Calculated properties

Compound; Symmetry; Case; Functional; Remark; Result
In₅Ga₃Te₂Se₆; P1; Cl substitutional on Se (Cl_Se) (site 3 of 6), 1-in-12 replacement; rVV10; -; substitution energy E_sub 0.14 eV
MgCd₃Zn₂Te₃Se₃; Cm; -; r²SCAN; -; mean atomic volume 29.4 A^3/atom
Rb₂AgCoCl₆; P-3m1; -; WC; -; lowest zone-centre optic mode frequency (negative when imaginary) 48.30 1/cm
PdCu₃Ag₅; Imm2; -; EAM (force field); -; "polycrystalline transverse sound velocity 1.912 km/s; Debye characteristic temperature from elastic data 258.1 K"
RaAg₂SiSe₄; I222; -; PET-MAD-S 1.6 (machine-learned potential); doubtful: it relaxed to a cell whose proportions differ from the given one's by over 8%; compression modulus 43 GPa
chalcopyrite CuBSe₂; -; Pd substitutional on Cu (Pd_Cu), 25% Pd-doped; r²SCAN; -; "total spin magnetic moment of the cell 0.969 Bohr magnetons; largest local magnetic moment (spin contribution) 0.417 Bohr magnetons"
TiNb15; Pm-3m; neutral Nb vacancy (site 3 of 4), 32-atom cell; r²SCAN; -; DOS within ~0.4 eV of EF 1.185 states/eV per atom
Ba₂HfO₄; I4/mmm; (001) surface plane, 20.0 Å thick layer; PBEsol; doubtful; calculated smallest direct gap 2.951 eV